Calculated properties

Q: What does r2SCAN with HSE06 band edges give for a substitutional Nb impurity at the Ti site in TiSn7O16 (space group Immm) (in the growth that favours it most) (remark: further charges may be stable)?
A: The E_f(q = +1, EF = E_VBM) is -2.90 eV and the E_f(q = 0, EF = E_VBM) is -0.10 eV.

Q: What does r2SCAN with HSE06 band edges give for Sn on Bi's site in Bi2Mo3O12 (space group P21/c) (site 4e at 0.09 0.13 0.42, in the growth that favours it most)?
A: The E_f(q = +1, EF = E_VBM) is -0.46 eV.